Simulation summary

Calculations on hexagonal Zr2GaN in P63/mmc, no. 194 with r2SCAN yield a lowest principal value of ρ_e-ph at room temperature from r2SCAN with any correction for spin-orbit interaction of 27.92 uOhm cm.